Calculated properties

| formula | symmetry | method | result |
|---|---|---|---|
| LiInGa2 | P4/mmm, tetragonal | DFT-r2SCAN | density 5.90 g/cm³; energy above competing phases 99 meV/atom; cohesive energy 2.55 eV/atom; states at Fermi level 0.32 per eV per atom |
| Ti3Ge | I-4, tetragonal | DFT-r2SCAN | calculated band gap 0.00 eV |